Simulation summary

| formula | method | remark | base-10 logarithm of the forward reaction rate constant in s⁻¹ at 200 °C | base-10 logarithm of the forward reaction rate constant in s⁻¹ at 300 °C | base-10 logarithm of the forward reaction rate constant in s⁻¹ at 400 °C | 300 °C reverse rate constant per site at unit coverages, log10(k/s⁻¹) |
|---|---|---|---|---|---|---|
| the reaction Al(CH3)* → Al* + CH3* on Rh(100) | harmonic transition-state theory on rev-vdW-DF2 | this method missed its lab check on barriers | 5.8 | 6.9 | 7.6 | 9.8 |